Simulation summary

We ran r²SCAN on Li in an interstitial position (Li_i) in β-Ga2O3 (C2/m) (charge +1) and found that its distance from Li to O (the nearest O) is 1.74 Å, its stretching force constant between Li and O (the nearest O) is 7.6 eV/Å², its distance from Li to O (the 2nd to 3rd nearest O) is 1.84 Å, its stretching force constant between Li and O (the 2nd to 3rd nearest O) is 4.0 eV/Å², its distance from Li to O (the 4th nearest O) is 2.26 Å and its stretching force constant between Li and O (the 4th nearest O) is -1.1 eV/Å².
When Li on Ga's site in ZnInGaO4 (R3m) (ordered model, charge -2) is calculated with HSE (remark: its small supercell probably lowers the symmetry), the distance from Li to O (the 3 nearest O) is 2.01 Å, the stretching force constant between Li and O (the 3 nearest O) is 0.7 eV/Å², the distance from Li to O (the 4th nearest O) is 2.04 Å, the stretching force constant between Li and O (the 4th nearest O) is 0.4 eV/Å², the distance from Li to O (the 5th nearest O) is 2.18 Å and the stretching force constant between Li and O (the 5th nearest O) is -0.6 eV/Å².
When Li in an interstitial position (Li_i) in ZnO (charge +1) is calculated with r²SCAN, the distance from Li to O (the 3 nearest O) is 1.92 Å, the stretching force constant between Li and O (the 3 nearest O) is 2.2 eV/Å², the distance from Li to Zn (the 3 nearest Zn) is 2.40 Å, the stretching force constant between Li and Zn (the 3 nearest Zn) is 2.8 eV/Å², the distance from Li to Zn (the 4th to 6th nearest Zn) is 2.47 Å and the stretching force constant between Li and Zn (the 4th to 6th nearest Zn) is 2.3 eV/Å².